{"formula": "UMn4P2", "sg": "P42/mnm", "xc": "DFT (r2SCAN)", "density of states at the Fermi level with spin-orbit coupling [per eV per atom]": 0.74}